At the r2SCAN level, zincblende CuCl shows a mass density of 4.28 g/cc and a cohesive energy E_c of 3.15 eV/atom. Measurements on it find a density of 4.136 g/cm³ (nantokite, 298 K) and a cohesive energy of 143 kcal/mol, or 3.1 eV per atom. At the r2SCAN level, rhombohedral Y2Cu6Zn11 (R-3m) shows a mass density of 7.63 g/cc, an energy above the lowest-energy combination of other phases of 15 meV atom⁻¹, a cohesive energy E_c of 2.76 eV/atom and a total density of states (TDOS) at E_F of 0.34 per eV per atom. At the r2SCAN+rVV10 level, hexagonal Rb2Te2 (P-62m) shows a mass density of 3.79 g/cc, an energy above the lowest-energy combination of other phases of 31 meV atom⁻¹ and a cohesive energy E_c of 2.67 eV/atom. At the r2SCAN level, Sc9Cl11 (Amm2) shows a calculated band gap E_g of 0.0 eV. According to r2SCAN, Cu7Mn2O8 (C2/m) has a mass density of 5.46 g/cc, a cohesive energy E_c of 4.37 eV/atom and a total density of states (TDOS) at E_F of 0.19 per eV per atom. At the r2SCAN level, Rb2OsNbO6 (P63mc) shows a net magnetization of 0.0 μ_B/atom. According to PBE, Li5GaS4 (P21/m) has a V/N of 17 Å3/atom. At the PBE level, tetragonal Ta2Ir5Cu (P4/mmm) shows a mass density of 19.37 g/cc, an energy above the lowest-energy combination of other phases of 35 meV atom⁻¹, a cohesive energy E_c of 7.61 eV/atom and a total density of states (TDOS) at E_F of 0.46 per eV per atom. At the r2SCAN level, PbSbO2Cl (Cmcm) shows a mass density of 6.93 g/cc, an energy above the lowest-energy combination of other phases of -53 meV atom⁻¹ and a cohesive energy E_c of 3.92 eV/atom. Experiment gives it a density of 7.05 g/cm³ (nadorite, single crystal, X-ray density). According to HSEsol, tetragonal Ag2ZnCl4 (I-42m) has a V/N of 27 Å3/atom. At the r2SCAN+rVV10 level, NaLaNiO4 (P4/nmm) shows a V/N of 12 Å3/atom. At the r2SCAN level, tetragonal Ta2W5C2 (I4/mmm) shows a V/N of 14 Å3/atom.